Compound  Symmetry  System  Method  Remark  Surface formation energy [J/m^2]
HfNbC₂  R3̄m, rhombohedral  (112̄0) surface plane, 9.7 Å thick  SevenNet-0 (machine-learned potential)  -  2.9
B2 RuTi  Pm3̄m, cubic  (110) surface plane, 10.9 Å thick  r2SCAN  doubtful: it includes the strain energy of another functional's geometry  2.8
FeSi-type PtGa  -  (001) surface plane, 9.9 Å thick  PBEsol  doubtful: it includes the strain energy of another functional's geometry  1.3
cuprite-type disilver oxide  -  (111) surface plane, 10.9 Å thick  MACE-MPA-0 (machine-learned potential)  -  0.5
ordered Sc₀.₇₅Al₀.₂₅N  C2/m, monoclinic  (010) surface plane, 7.7 Å thick  CHGNet 0.3.0 (machine-learned potential)  -  1.5
ordered PdGe₀.₅Si₀.₅  P2₁, monoclinic  (100) surface plane, 14.8 Å thick  PBEsol  -  0.8
GaAl₂P₂As  Imm2, orthorhombic  (010) surface plane, 11.7 Å thick  SevenNet-l3i5 (machine-learned potential)  -  0.9
PtSeTe  P3m1, trigonal  (112̄0) surface plane, 3.9 Å thick  PET-OMat-S (machine-learned potential)  -  0.5
rubidium aluminate (RbAlO₂)  Pna2₁, orthorhombic  (010) surface plane, 4.0 Å thick  PBE+D3(BJ)  -  1.4
Fe₂Co  Fmmm, orthorhombic  (010) surface plane, 4.0 Å thick  PET-OMat-S (machine-learned potential)  -  2.4
PbSi₄Ge₅  I4̄m2, tetragonal  (100) surface plane, 8.1 Å thick  PET-OMat-S (machine-learned potential)  doubtful: the cells may differ in a second way, such as a distortion that only some of them made, so their differences needn't come from the stated change  0.8
Ni₂Ga₃  P3̄m1, trigonal  (0001) surface plane, 4.9 Å thick  PBEsol  doubtful: it includes the strain energy of another functional's geometry  1.5